PET-OMat-S (machine-learned potential) predicts that tetragonal Mo1 O6 Te1 (#123) (remark: without LO-TO splitting) has a highest zone-center phonon of 891 cm-1.
DFT-PBEsol gives monoclinic ordered CdS0.25Se0.25Te0.5 (#6) (remark: without LO-TO splitting) a highest zone-center phonon of 258 cm-1.